First-principles data

When N on O's site in monoclinic HfO2 in P21/c (on the O site with 3 Hf neighbours at a mean 2.08 Å, net spin 1 μB at charge +4 and 0 μB at charge +3, in a metastable form at charge +3) is calculated with HISS (remark: it has rearranged away from the named sites; one charge is never the lowest (negative U); the host also self-traps holes; such barriers missed their lab check, and real ones can be far lower), the classical capture barrier from the configuration-coordinate curves (hole capture at charge +3) is 0.01 eV and the Marcus capture barrier (hole capture at charge +3) is 0.01 eV.